Formula; Symmetry; Case; Functional; Remark; Result; observed
orthorhombic OsSbP; Pmn21; -; rSCAN; -; average volume per atom 18.1 Å3/atom; -
NbPd; P4/mmm; -; DFT-HSE06; -; average volume per atom 15.9 Å3/atom; -
KLiZnTe2; I-4m2; -; RPA@r²SCAN; doubtful: it includes the strain energy of another functional's geometry; enthalpy of formation -1.02 eV/atom; -
orthorhombic CdBa3O4; Cmmm; -; DFT-PBEsol; -; "lowest zone-center optical phonon frequency (negative if imaginary) -119.8 cm⁻¹; direction-averaged optical dielectric constant 4.818; directionally averaged long-wavelength refractive index 2.195"; -
Hf6CoSe2; P-62m; -; DFT-r2SCAN; -; enthalpy of formation -0.64 eV/atom; -
tetragonal SnSc5Te4; I4/m; -; OFR2; doubtful: it includes the strain energy of another functional's geometry; enthalpy of formation -1.13 eV/atom; -
Mg6Te5Se; C2/m; -; WC; -; average volume per atom 25.3 Å3/atom; -
trigonal Zn7BaO8; P3m1; -; MN15-L; -; calculated electronic band gap 1.19 eV; -
Ca2Ni6Cu3Ag; Imm2; +0.75% uniaxial strain along [001]; DFT-r2SCAN; -; "N(E) within ~0.4 eV of EF 0.943 states/eV per atom; E(ε) − E(0) 0.340 meV/atom; tension-positive uniaxial stress 1.054 GPa"; -
MnFe; P6mm; -; DFT-PBEsol; doubtful; enthalpy of formation 0.05 eV/atom; -
hexagonal InHf3; P63/mmc; -; LAK; -; enthalpy of formation -0.10 eV/atom; -
monoclinic CsIBr; C2/m; C2/m order with 100% unlike pairs; DFT-PBEsol; doubtful; orientationally averaged effective hole mass (harmonic average) 1.362 m_e; -
monoclinic GaAl3Cd2Se8; C2; -; DFT-PBEsol; -; enthalpy of formation -0.72 eV/atom; -
trigonal CrWSi4C6; P3m1; -; DFT-r2SCAN; -; "N(E) within ~0.4 eV of EF 0.194 states/eV per atom; spin polarization near the Fermi level 15.22 %; max. atomic spin moment ms 2.240 μB"; -
tetragonal ordered MgSe0.5S0.5; P-4m2; -2% uniaxial strain along [100]; DFT (LDA); -; "E(ε) − E(0) 1.582 meV/atom; tension-positive uniaxial stress -1.063 GPa"; -
Sr2RuFeO6; C2/m; +1% uniaxial strain along [100], other dimensions held; DFT-PBEsol; doubtful: two programs disagree under PBEsol; total magnetic moment per atom 0.59 Bohr magnetons per atom; -
trigonal VLiCs2I6; P-3m1; -; PET-OMat-S (machine-learned potential); -; average volume per atom 41.9 Å3/atom; -
SnCdO2; P21/m; -; DFT-r2SCAN; -; average volume per atom 17.2 Å3/atom; -
orthorhombic MgSn2O3; Pmn21; -1% biaxial strain in the (001) plane; LAK; -; effective mass of electrons 0.44 m_e; -
monoclinic Zn2Hg2Se3Te; C2; -; vdW-DF-C09; doubtful: it includes the strain energy of another functional's geometry; enthalpy of formation -0.34 eV/atom; -
Cs3RbI4; Im-3m; -; DFT-PBEsol; -; average volume per atom 44.9 Å3/atom; -
tetragonal Pt7Cr; I4/mmm; -; DFT-r2SCAN; -; "density ρ 19.51 g/cc; nearest-neighbor distance averaged over all atoms 2.741 Å; unit-cell parameter a 3.918 Å; cell parameter along the c axis 15.72 Å; avg. NN distance at the Cr site (12 neighbors) 2.744 Å"; -
Ba2OTe; P4/nmm; -3% biaxial strain in the (001) plane, other dimensions held; rSCAN; -; "strong-absorption onset (α = 10 μm⁻¹) 3.192 eV; reflectivity R(λ = 589 nm) 18.73 %; 589 nm refractive index 2.526; optical constant k at λ = 589 nm 0.011; 193 nm refractive index 2.144; optical constant k at λ = 193 nm 1.657"; -
trigonal Li2SrBaSb2; P-3m1; -; DFT-r2SCAN; -; orientationally averaged effective hole mass (harmonic average) 0.233 m_e; -
cubic niobium diselenide; Pa-3; -; GFN1-xTB (tight binding); -; "N(E) within ~0.4 eV of EF 2.261 states/eV per atom; Voigt–Reuss–Hill shear modulus 23.69 GPa; E_VRH 63.47 GPa; energy difference ΔE with respect to the octahedral 1T phase 29.96 meV/atom; Hill-averaged Poisson ratio 0.340; longitudinal acoustic velocity (polycrystalline average) 3.687 km s⁻¹"; -
rhombohedral HfPbS3; R3c; -; DFT (LDA); -; effective mass of electrons 0.38 m_e; -
monoclinic InB5N3P3; Cm; on the lattice of GaB5N3P3; DFT-PBEsol; -; N(E) within ~0.4 eV of EF 0.163 states/eV per atom; -
orthorhombic CuZnCa2O4; Cmmm; -; DFT-r2SCAN; -; "reflectivity R(λ = 589 nm) 27.43 %; 589 nm refractive index 2.102; optical constant k at λ = 589 nm 1.401; 193 nm refractive index 1.837; optical constant k at λ = 193 nm 0.746"; -
monoclinic tantala; C2/m; +2.4% uniaxial strain along [001], other dimensions held; DFT-HSE06; -; calculated electronic band gap 4.72 eV; unstrained Ta2O5 (phase not stated): band gap 4.0 eV (approximate)
10H-ZnS; P63mc; -; DFT-r2SCAN; -; calculated electronic band gap 2.72 eV; ZnS (phase not stated): band gap 3.54 eV (bulk)
rhombohedral Y3Ga4N7; R3m; -; DFT-HSE06; -; average volume per atom 11.5 Å3/atom; -
CoCuSn; I4mm; at 8 GPa; DFT-PBEsol; -; "N(E) within ~0.2 eV of EF 0.575 states/eV per atom; mean carrier speed at the Fermi energy 4.078 10⁵ m/s; spin polarization near the Fermi level -18.15 %; max. atomic spin moment ms 0.671 μB"; -